- Na₃PO₄ (tribasic sodium phosphate) (P4₂/m): a learned potential, harmonic, on a structure that the potential relaxed and DFT didn't frequency of the softest zone-centre optic mode with a machine-learning interatomic potential (negative when imaginary) 26 1/cm, highest Γ-point phonon frequency without LO-TO splitting (machine-learning potential) 1096 1/cm, lowest vibrational wavenumber among modes that double the unit cell (machine-learned force field, negative when imaginary) 16 1/cm, MLIP maximum phonon frequency 1131 1/cm
- K2Ta3O4F9 (P-6m2): a learned potential, harmonic, on a structure that the potential relaxed and DFT didn't frequency of the softest zone-centre optic mode with a machine-learning interatomic potential (negative when imaginary) -19 1/cm, highest Γ-point phonon frequency without LO-TO splitting (machine-learning potential) 897 1/cm, lowest vibrational wavenumber among modes that double the unit cell (machine-learned force field, negative when imaginary) -27 1/cm, most negative phonon frequency (MLIP, 0 if no imaginary modes) -27 1/cm, MLIP maximum phonon frequency 978 1/cm